Simulation summary

Q: What does PBEsol give for 2H-carborundum (biaxial ε∥ = -2%, (0001) plane)?
A: The strain perpendicular to the (0001) plane is 0.433 %.

Q: What does PBEsol give for In6As5N [P31m] (+2.4% biaxial strain in the (0001) plane)?
A: The atomic volume is 26.4 Å³ per atom.

Q: What does SevenNet-l3i5 (machine-learned potential) give for BaCdSb2 [I4/mmm]?
A: The E_form is -0.62 eV per atom.

Task: estimate the PBE result for lithium nickel dioxide (LiNiO2) [C2/m, #12].
Answer: atomic volume 8.6 Å³ per atom

Task: estimate the r2SCAN+D3(BJ) result for WHfSe2Te2 [P-6m2, #187] (+2% axial strain in the [11-20] direction).
Answer: density of states N(E) averaged over approximately EF ± 0.2 eV 0.258 states/eV per atom, energy difference ΔE with respect to the unstrained lattice 2.034 meV/atom and uniaxial normal stress (compression negative) 0.963 GPa

Q: What does PBE give for Tl2CO [P3m1, #156]?
A: The density of states N(E) averaged over approximately EF ± 0.2 eV is 0.224 states/eV per atom and the average band velocity magnitude at EF is 4.237 10⁵ m/s.

Q: What does SevenNet-l3i5 (machine-learned potential) give for cobalt monogermanide (CoGe) [F-43m, #216]?
A: The atomic volume is 17.5 Å³ per atom.

Task: estimate the rVV10 result for intermetallic RuAl2 [I4/mmm, #139].
Answer: atomic volume 14.2 Å³ per atom